At the rev-vdW-DF2 level, a (112̄0) slab of Ti₃AlN₄ (P3m1) (d_slab = 6.4 Å) shows a density of states within about 0.2 eV of the Fermi level of 0.403 states/eV per atom.

At the DFT (PBE) level, a (112̄0) slab of Ti₂C (R3̄m) (d_slab = 6.2 Å) shows a density of states within about 0.2 eV of the Fermi level of 1.146 states/eV per atom.

At the r2SCAN meta-GGA level, Al₂Se₃ (Cc) shows a lattice constant a of 11.81 Å, a lattice constant b of 6.772 Å, a lattice constant c of 7.387 Å, a density of 3.818 g/cm³, a mean distance to the nearest neighbour of 2.359 Å and a β of the conventional cell of 121.1 °. In the lab, it shows a density of 3.91 g/cm³ (monoclinic).

According to DFT (PBE), Na₂Sr₆BiSbO₁₂ (R3̄) has a highest zone-centre vibration of the computed cell of 592.6 cm⁻¹ and an energy of mixing from NaSr3BiO6 and NaSr3SbO6 in the R-3c structure of 1.375 meV/atom.